Simulation summary

LaP2 (lanthanum diphosphide) [Cc], Ba_La center (site 3 of 4), site fraction 1/8; HSE06; calculated widest gap near the Fermi level 0.930 eV; calculated gap between filled and empty levels 0.000 eV
Sc2CrSbO8 [Cmmm], Hf_Sc center, site fraction 1/8; DD-RSH-CAM; calculated gap between filled and empty levels 0.024 eV; net spin moment of the cell 5 μB; largest spin moment on one atom 1.915 μB
intermetallic MoPd2 [R-3m]; r²SCAN; lattice constant a 2.775 Å; lattice constant c 20.39 Å; density 11.31 g/cm³; mean distance to the nearest neighbour 2.741 Å; shortest distance between two atoms 2.741 Å
intermetallic IrCuZnGa [I-4m2], (100) surface plane, d_slab = 3.8 Å; HSE12; density of states within about 0.2 eV of the Fermi level 0.254 states/eV per atom